Formula & Space group & System & Method & V/N [Å3/atom] \\
\hline
ordered In$_{0.4}$Ga$_{0.6}$As$_{0.4}$Sb$_{0.6}$ & #160 & - & r2SCAN & 28.8 \\
ordered GaP$_{0.6}$As$_{0.4}$ & #160 & - & PBEsol & 21.1 \\
MgNi$_{2}$Al & #123 & uniaxially strained by +0.75% along [110] & HSE12s & 12.7 \\
Hf$_{2}$Mn$_{3}$Ga & #166 & -0.5% (0001) biaxial strain & LDA & 13.6 \\
ordered Sr$_{0.2}$Ca$_{0.8}$S & #12 & - & PBEsol & 23.2 \\
Zn$_{5}$Pb & #155 & - & PBEsol & 18.3 \\
Pt$_{3}$SSe$_{5}$ & #146 & - & SCAN+rVV10 & 20.9 \\
HfZrTiS2Se4 & Cm & - & optPBE-vdW & 24.4 \\